1. C on O's site near the interface of amorphous SiO2 on amorphous InGaZnO4, 4.0 Å into the amorphous InGaZnO4 from interface 1: HSE06 (remark: one site in one model; one charge is only metastable; includes a wider rearrangement of the stack; an unsure charge correction; this method missed its lab check) E(+6/+5) − EV, with EV of amorphous InGaZnO₄ 4.75 eV